First-principles data

Q: What does r²SCAN give for Ru(311) (space group Fm-3m) (slab thickness 16.0 Å, relaxed 1×1 surface cell, interlayer spacing at the cut 1.14 Å) (remark: r2SCAN probably overstates the clean faces' magnetism)?
A: The work function is 4.4 eV.
When Ru (hcp, P63/mmc) is measured, the work function is 4.71 eV (298 K).

Task: estimate the GGA-PBEsol result for Ni(465) (space group Fm-3m) (vicinal to (111), no surface reconstruction) (remark: not checked against measurements).
Answer: work function 5.0 eV
In experiments on Ni (Fm-3m), the work function is 5.03 eV (polycrystal, thermionic).